Formula	Space group	System	Theory	Remark	Lowest zone-centre optic mode frequency (negative when imaginary) [cm⁻¹]
Sr₂CrNbO₆	C2/m	uniaxial [010] strain of +3%, laterally clamped	r2SCAN meta-GGA	not the ground state	-41.31